DFT results

Calculations on Rb5YO4 [No. 59] with r2SCAN+rVV10 yield a convex hull distance ΔE_hull of 28 meV atom⁻¹, a cohesive energy per atom of 3.84 eV per atom and a crystallographic density D_x of 3.92 g/cm³.
Calculations on Sr2ZnSb2 [No. 36] with r2SCAN+rVV10 yield a shortest Zn–Sb distance of 2.74 Å and a shortest Sr–Sb distance of 3.22 Å.